compound & system & method & remark & dopant–vacancy pair binding energy, adjacent Nb vacancy, positive if attractive [eV] \\
\hline
Mo-for-Nb substitution in amorphous NbN & mean of the per-site values & PBEsol on r2SCAN geometries & not checked against measurements; a learned potential made the glass; sites were chosen for an easy hop of the host's atom & -0.13 \\